Relaxed structures from a DFT study of In on B's site at the B core of the 90° Shockley partial in BAs (F-43m)

They can include metastable forms and reference structures, such as a clean host or a free molecule. Learned potentials proposed many of the starting structures, and made any amorphous part.

The defect in the dipole's cell (As288B287In, charge -2), relaxed in r2SCAN:
576
Lattice="16.5858 -16.6472 0.0114 18.557 16.6472 -0.0169 0 0 13.5337" pbc="T T T"
As 17.324 -14.205 0.036
B 19.234 -13.492 0.034
As 13.285 -11.45 0.019
As 19.151 -11.421 0.023
B 15.236 -10.74 0.021
B 21.068 -10.7 0.017
As 9.277 -8.69 0.014
As 15.203 -8.659 0.015
As 21.04 -8.647 0.012
B 17.16 -7.966 0.015
As 17.18 -5.89 0.013
As 22.986 -5.911 0.003
B 24.929 -5.258 0.019
B 7.242 -5.19 0.01
B 13.263 -5.179 0.009
B 19.142 -5.199 0.011
As 24.956 -3.213 0.017
As 30.64 -3.216 0.001
As 7.167 -3.106 0.015
As 13.347 -3.091 0.01
As 19.227 -3.126 0.012
B 3.199 -2.432 0.036
B 15.359 -2.415 0.01
B 21.189 -2.438 0.004
As 21.377 -0.364 0.001
As 32.359 -0.374 0.006
As 15.577 -0.339 0.02
B 17.56 0.352 0.007
As 17.795 2.425 0.011
As 29.993 2.366 0.018
As 6.51 2.491 0.016
As 12.075 2.571 0.037
B 25.811 2.98 -0.001
B 19.783 3.117 0.009
B 31.934 3.121 0.015
B 14.011 3.185 0.017
As 25.842 5.108 -0.003
As 14.083 5.238 0.011
As 19.888 5.191 0.009
B 27.834 5.83 -0.002
B 16.025 5.909 0.01
B 21.87 5.871 0.009
B 10.257 5.967 -0.007
As 10.254 7.996 -0.005
As 16.053 7.969 0.008
As 21.9 7.955 0.007
B 23.869 8.644 0.007
B 12.195 8.652 0.009
B 17.993 8.662 0.006
As 12.183 10.689 0.017
As 17.972 10.732 0.006
As 23.847 10.737 0.004
B 14.105 11.383 -0.003
B 19.908 11.43 0.006
As 19.827 13.505 0.011
B 15.94 14.182 0.002
B 26.894 -2.594 0.061
As 2.949 -0.343 0.099
B 0.975 0.353 0.063
B 6.708 0.377 0.115
As 27.121 -0.594 0.256
B 11.593 0.588 0.319
B 9.972 0.582 1.112
As 10.317 -3.054 1.626
As 29.431 -0.542 1.558
As 9.331 2.559 1.567
As 14.402 -14.22 1.719
B 16.327 -13.502 1.722
As 16.234 -11.431 1.713
As 22.039 -11.391 1.7
B 12.252 -10.793 1.707
B 18.169 -10.73 1.711
As 12.235 -8.682 1.7
As 18.136 -8.659 1.706
As 23.926 -8.629 1.692
B 8.287 -7.975 1.708
B 14.21 -7.974 1.707
B 20.077 -7.96 1.704
B 25.873 -7.993 1.699
As 25.871 -5.968 1.702
As 8.287 -5.851 1.698
As 14.23 -5.88 1.706
As 20.095 -5.896 1.701
B 27.801 -5.313 1.736
B 10.287 -5.155 1.665
B 16.212 -5.196 1.706
B 22.042 -5.215 1.697
As 4.226 -3.11 1.727
As 16.298 -3.115 1.709
As 22.108 -3.148 1.696
B 29.69 -2.566 1.691
B 24.057 -2.489 1.705
B 6.177 -2.371 1.74
B 12.393 -2.36 1.686
B 18.283 -2.426 1.703
As 24.183 -0.403 1.669
As 18.466 -0.349 1.707
B 20.444 0.34 1.689
B 33.224 0.342 1.71
B 14.704 0.366 1.725
As 26.725 2.294 1.737
As 14.909 2.444 1.707
As 20.734 2.409 1.699
As 3.635 2.458 1.717
B 28.864 2.968 1.699
B 16.869 3.128 1.706
B 22.77 3.076 1.696
B 5.518 3.196 1.694
B 11.187 3.318 1.7
As 28.822 5.106 1.692
As 16.968 5.201 1.701
As 22.852 5.163 1.699
As 11.208 5.322 1.701
B 24.856 5.821 1.703
B 13.147 5.944 1.7
B 18.929 5.892 1.7
B 7.356 5.997 1.667
As 24.874 7.942 1.697
As 13.159 7.979 1.701
As 18.963 7.967 1.699
B 15.09 8.663 1.699
B 20.921 8.66 1.698
As 15.068 10.717 1.699
As 20.902 10.742 1.699
B 16.989 11.421 1.697
B 22.855 11.45 1.699
As 16.91 13.487 1.696
B 18.819 14.199 1.701
As 18.599 16.29 1.718
As 27.791 -3.287 1.757
As 12.738 -0.281 1.769
B 26.157 0.267 1.826
B 3.924 0.376 1.792
As 5.97 -0.268 1.888
As 9.893 -0.232 3.095
B 9.419 -2.302 3.305
B 30.236 0.297 3.336
B 8.349 3.288 3.275
As 8.329 5.311 3.328
As 17.324 -14.205 3.414
B 19.235 -13.489 3.414
As 13.277 -11.46 3.398
As 19.147 -11.423 3.404
B 15.231 -10.748 3.4
B 21.067 -10.718 3.397
As 9.277 -8.695 3.397
As 15.202 -8.667 3.396
As 21.035 -8.66 3.394
B 11.251 -7.972 3.39
B 17.159 -7.97 3.396
B 22.964 -7.968 3.387
As 11.263 -5.859 3.376
As 17.182 -5.895 3.394
As 22.968 -5.932 3.391
B 24.909 -5.31 3.388
B 13.255 -5.169 3.4
B 19.141 -5.201 3.392
B 7.307 -5.113 3.398
As 24.92 -3.291 3.387
As 30.622 -3.199 3.406
As 13.319 -3.07 3.409
As 19.226 -3.13 3.39
As 7.294 -2.971 3.396
B 3.181 -2.434 3.41
B 15.348 -2.409 3.406
B 21.187 -2.444 3.388
As 21.348 -0.368 3.38
As 32.257 -0.383 3.361
As 2.941 -0.34 3.434
As 15.566 -0.334 3.44
B 23.304 0.292 3.364
B 0.967 0.354 3.414
B 17.561 0.353 3.417
As 17.802 2.427 3.398
As 23.708 2.355 3.411
As 29.959 2.371 3.377
As 12.041 2.489 3.384
As 6.468 2.562 3.402
B 25.807 2.997 3.446
B 13.988 3.147 3.396
B 19.79 3.119 3.392
B 31.917 3.11 3.382
As 25.838 5.116 3.417
As 14.069 5.212 3.39
As 19.894 5.196 3.391
B 27.835 5.827 3.391
B 16.016 5.896 3.392
B 21.879 5.879 3.389
B 10.251 5.978 3.383
As 10.25 8 3.389
As 16.046 7.96 3.39
As 21.912 7.97 3.388
B 12.194 8.643 3.395
B 17.987 8.657 3.391
B 23.889 8.668 3.386
As 12.182 10.674 3.405
As 17.965 10.728 3.389
As 23.883 10.781 3.384
B 14.094 11.392 3.394
B 19.9 11.427 3.389
As 19.815 13.502 3.39
B 15.923 14.183 3.383
B 26.821 -2.596 3.457
B 11.832 0.401 3.465
As 26.512 -0.588 3.674
B 6.917 0.562 3.687
B 8.563 0.55 4.408
As 9.189 2.523 4.946
As 10.301 -3.019 5.048
As 24.247 -0.557 4.953
B 7.369 5.959 5.043
As 14.379 -14.224 5.098
B 16.313 -13.509 5.1
As 16.225 -11.436 5.095
As 22.034 -11.385 5.097
B 12.278 -10.766 5.089
B 18.162 -10.734 5.094
As 12.255 -8.677 5.078
As 18.13 -8.663 5.09
As 23.932 -8.647 5.072
B 8.288 -7.976 5.089
B 14.221 -7.97 5.086
B 20.069 -7.967 5.085
B 25.87 -7.982 5.088
As 25.866 -5.954 5.093
As 8.289 -5.852 5.085
As 14.244 -5.883 5.083
As 20.085 -5.906 5.085
B 27.803 -5.305 5.103
B 16.223 -5.197 5.086
B 22.027 -5.232 5.081
B 10.28 -5.142 5.068
As 27.782 -3.275 5.121
As 22.084 -3.181 5.08
As 4.214 -3.123 5.088
As 16.318 -3.12 5.086
B 24.025 -2.573 5.071
B 29.644 -2.499 5.088
B 6.15 -2.369 5.083
B 12.357 -2.351 5.124
B 18.302 -2.426 5.085
As 18.508 -0.35 5.092
As 29.453 -0.408 5.076
B 20.478 0.345 5.081
B 33.177 0.338 5.074
B 3.832 0.374 5.125
B 14.618 0.371 5.145
As 26.97 2.338 5.125
As 14.902 2.444 5.093
As 20.734 2.416 5.086
As 3.631 2.463 5.095
B 16.87 3.126 5.087
B 22.751 3.093 5.085
B 28.942 3.074 5.091
B 5.517 3.216 5.097
B 11.133 3.184 5.065
As 11.176 5.244 5.068
As 16.968 5.2 5.084
As 22.848 5.176 5.083
As 28.873 5.16 5.081
B 13.124 5.903 5.08
B 18.93 5.89 5.083
B 24.845 5.852 5.089
As 13.146 7.951 5.081
As 18.963 7.965 5.081
As 24.87 7.958 5.081
B 15.081 8.646 5.08
B 20.921 8.656 5.08
As 15.063 10.703 5.08
As 20.9 10.737 5.078
B 16.983 11.42 5.079
B 22.851 11.441 5.075
As 16.904 13.493 5.078
B 18.817 14.2 5.079
As 18.586 16.29 5.075
As 5.791 -0.281 5.168
As 12.563 -0.26 5.234
B 27.486 0.294 5.203
As 8.671 -0.284 6.388
As 11.282 -5.889 6.741
B 9.131 -2.354 6.663
As 21.43 -0.371 6.745
B 23.463 0.299 6.734
As 23.746 2.365 6.748
B 8.351 3.254 6.683
As 8.322 5.285 6.729
As 17.318 -14.205 6.792
B 19.229 -13.491 6.792
As 13.281 -11.454 6.787
As 19.146 -11.421 6.785
B 15.233 -10.743 6.789
B 21.061 -10.695 6.778
As 9.281 -8.692 6.782
As 15.203 -8.661 6.784
As 21.035 -8.645 6.777
B 11.261 -7.987 6.762
B 17.161 -7.966 6.784
B 22.969 -7.96 6.764
As 17.183 -5.89 6.783
As 22.979 -5.917 6.772
B 24.918 -5.268 6.784
B 7.251 -5.18 6.775
B 13.272 -5.188 6.773
B 19.146 -5.199 6.781
As 24.952 -3.229 6.785
As 30.623 -3.201 6.773
As 7.178 -3.088 6.768
As 13.366 -3.1 6.771
As 19.234 -3.124 6.782
B 26.877 -2.601 6.818
B 3.194 -2.432 6.788
B 15.378 -2.417 6.775
B 21.204 -2.441 6.776
As 32.299 -0.375 6.789
As 2.934 -0.343 6.809
As 15.623 -0.341 6.781
B 30.329 0.288 6.794
B 0.957 0.352 6.791
B 6.732 0.401 6.841
B 17.593 0.351 6.775
As 17.807 2.426 6.779
As 29.977 2.362 6.79
As 6.489 2.496 6.781
As 12.088 2.569 6.785
B 25.819 3.013 6.771
B 19.793 3.117 6.779
B 31.923 3.115 6.783
B 14.019 3.191 6.774
As 25.844 5.126 6.768
As 14.084 5.237 6.775
As 19.893 5.192 6.776
B 27.838 5.833 6.77
B 16.025 5.911 6.774
B 21.875 5.872 6.777
B 10.248 5.953 6.758
As 10.248 7.984 6.762
As 16.052 7.97 6.773
As 21.903 7.957 6.774
B 12.192 8.635 6.77
B 23.872 8.648 6.774
B 17.992 8.663 6.771
As 12.181 10.668 6.776
As 17.968 10.733 6.77
As 23.853 10.744 6.769
B 14.094 11.389 6.765
B 19.905 11.43 6.77
As 19.822 13.504 6.77
B 15.925 14.184 6.769
As 27.075 -0.591 6.958
B 11.686 0.575 6.998
B 10.037 0.538 7.632
As 10.331 -3.087 8.329
As 9.346 2.506 8.3
As 23.928 -8.639 8.449
B 10.288 -5.182 8.396
B 12.413 -2.364 8.435
B 5.501 3.219 8.45
B 7.357 5.98 8.414
As 14.405 -14.219 8.483
B 16.329 -13.502 8.485
As 16.236 -11.43 8.48
As 22.031 -11.381 8.458
B 12.254 -10.792 8.478
B 18.171 -10.729 8.478
As 12.237 -8.683 8.468
As 18.139 -8.657 8.475
B 8.286 -7.976 8.474
B 14.212 -7.974 8.476
B 20.08 -7.956 8.472
B 25.869 -7.991 8.465
As 25.868 -5.962 8.472
As 8.287 -5.854 8.459
As 14.234 -5.879 8.475
As 20.101 -5.891 8.473
B 27.806 -5.337 8.484
B 16.217 -5.194 8.476
B 22.049 -5.207 8.467
As 27.806 -3.326 8.495
As 4.221 -3.116 8.484
As 16.307 -3.113 8.479
As 22.126 -3.139 8.472
B 29.687 -2.562 8.48
B 24.079 -2.479 8.474
B 6.168 -2.374 8.486
B 18.296 -2.424 8.476
As 29.418 -0.533 8.494
As 18.504 -0.35 8.473
As 24.258 -0.402 8.481
As 12.817 -0.272 8.489
B 20.506 0.338 8.465
B 26.197 0.278 8.533
B 33.236 0.343 8.465
B 3.882 0.366 8.492
B 14.758 0.376 8.471
As 26.735 2.303 8.491
As 20.752 2.408 8.467
As 3.627 2.457 8.471
As 14.919 2.452 8.467
B 28.867 2.965 8.473
B 16.876 3.134 8.47
B 22.786 3.069 8.469
B 11.187 3.302 8.451
As 28.827 5.105 8.466
As 16.972 5.204 8.465
As 22.859 5.16 8.466
As 11.206 5.309 8.461
B 24.859 5.825 8.475
B 13.145 5.939 8.464
B 18.931 5.894 8.466
As 24.874 7.944 8.465
As 13.158 7.976 8.467
As 18.964 7.968 8.464
B 15.088 8.663 8.463
B 20.921 8.66 8.464
As 15.067 10.718 8.463
As 20.901 10.741 8.463
B 16.988 11.423 8.462
B 22.852 11.448 8.462
As 16.91 13.49 8.459
B 18.821 14.2 8.461
As 18.61 16.292 8.465
As 5.888 -0.287 8.553
As 10.092 -0.399 9.506
B 9.468 -2.367 10.019
B 8.348 3.268 10.046
B 22.975 -7.96 10.149
As 11.258 -5.849 10.135
As 7.293 -2.961 10.149
As 27.117 -0.586 10.124
B 30.382 0.294 10.131
As 12.04 2.493 10.142
As 8.325 5.301 10.078
B 10.252 5.974 10.145
As 23.881 10.782 10.149
As 17.328 -14.205 10.179
B 19.238 -13.492 10.18
As 13.285 -11.454 10.168
As 19.152 -11.423 10.171
B 15.237 -10.743 10.169
B 21.072 -10.713 10.165
As 9.278 -8.693 10.164
As 15.205 -8.663 10.166
As 21.043 -8.653 10.163
B 11.25 -7.965 10.156
B 17.163 -7.966 10.165
As 17.186 -5.89 10.164
As 22.986 -5.913 10.159
B 24.927 -5.26 10.16
B 13.252 -5.163 10.164
B 19.147 -5.196 10.163
B 7.305 -5.108 10.159
As 24.96 -3.216 10.172
As 30.639 -3.204 10.174
As 13.314 -3.064 10.172
As 19.239 -3.123 10.164
B 26.891 -2.595 10.182
B 3.185 -2.436 10.172
B 15.346 -2.405 10.171
B 21.204 -2.435 10.165
As 21.407 -0.364 10.169
As 32.342 -0.37 10.156
As 2.948 -0.342 10.186
As 15.567 -0.329 10.205
B 23.382 0.283 10.2
B 0.982 0.353 10.169
B 11.876 0.393 10.164
B 17.57 0.354 10.181
As 23.728 2.349 10.187
As 17.803 2.428 10.163
As 29.986 2.362 10.15
As 6.43 2.567 10.151
B 25.814 2.989 10.209
B 19.793 3.117 10.157
B 31.93 3.117 10.151
B 13.988 3.151 10.157
As 25.844 5.111 10.185
As 14.072 5.219 10.155
As 19.895 5.195 10.156
B 27.837 5.829 10.16
B 16.019 5.898 10.155
B 21.88 5.877 10.155
As 10.25 8 10.152
As 16.048 7.962 10.154
As 21.912 7.968 10.153
B 12.196 8.646 10.162
B 17.989 8.658 10.155
B 23.888 8.669 10.153
As 12.187 10.677 10.168
As 17.967 10.729 10.154
B 14.103 11.39 10.163
B 19.902 11.427 10.154
As 19.818 13.502 10.153
B 15.941 14.187 10.154
B 6.529 0.542 10.288
In 8.537 0.393 11.152
As 12.251 -8.666 11.848
As 23.937 -8.643 11.835
B 22.036 -5.217 11.85
B 10.272 -5.132 11.835
As 10.297 -3.009 11.829
As 29.552 -0.4 11.843
B 20.47 0.344 11.848
As 9.266 2.718 11.79
B 11.194 3.258 11.84
As 16.965 5.199 11.85
As 28.876 5.155 11.847
As 11.214 5.289 11.835
B 13.147 5.937 11.849
B 18.928 5.888 11.848
B 7.371 5.96 11.807
As 18.962 7.964 11.847
As 24.869 7.955 11.848
B 15.094 8.655 11.847
B 20.92 8.654 11.846
As 15.076 10.704 11.846
As 20.898 10.735 11.844
B 16.993 11.422 11.847
B 22.849 11.438 11.843
As 16.921 13.492 11.845
As 14.399 -14.222 11.867
B 16.326 -13.506 11.871
As 16.234 -11.433 11.864
As 22.038 -11.388 11.867
B 12.278 -10.76 11.857
B 18.169 -10.733 11.862
As 18.136 -8.661 11.858
B 8.285 -7.973 11.854
B 14.219 -7.964 11.854
B 20.075 -7.963 11.854
B 25.874 -7.973 11.852
As 14.238 -5.876 11.851
As 20.094 -5.901 11.854
As 25.874 -5.939 11.857
As 8.284 -5.848 11.85
B 27.812 -5.292 11.871
B 16.219 -5.193 11.853
As 27.805 -3.258 11.88
As 22.114 -3.162 11.855
As 4.21 -3.127 11.858
As 16.309 -3.115 11.854
B 24.045 -2.495 11.859
B 29.676 -2.5 11.857
B 6.144 -2.373 11.851
B 18.295 -2.423 11.852
B 12.342 -2.349 11.89
As 24.359 -0.474 11.864
As 18.498 -0.348 11.858
B 27.548 0.27 11.929
B 33.26 0.343 11.851
B 3.783 0.364 11.926
B 14.579 0.376 11.91
As 26.978 2.307 11.878
As 14.888 2.445 11.861
As 20.732 2.414 11.852
As 3.627 2.458 11.871
B 16.861 3.124 11.852
B 22.75 3.092 11.851
B 28.948 3.064 11.854
B 5.516 3.211 11.869
As 22.846 5.173 11.85
B 24.845 5.846 11.854
As 13.16 7.975 11.851
B 18.833 14.201 11.85
As 18.641 16.295 11.857
As 5.717 -0.295 11.952
As 12.495 -0.258 12.001
B 11.253 -7.974 13.535
B 22.975 -7.958 13.531
As 11.271 -5.867 13.52
B 9.132 -2.41 13.521
As 8.661 -0.397 13.516
B 23.351 0.284 13.486
B 30.42 0.299 13.527
As 23.718 2.349 13.522
B 8.35 3.32 13.492
As 8.317 5.329 13.519
